DFT results

Na6AsPSe8 in P-4, #81 by revTPSS (remark: doubtful: it includes the strain energy of another functional's geometry) => energy of mixing from Na3AsSe4 and Na3PSe4 in the P-421c structure -0.023 meV/atom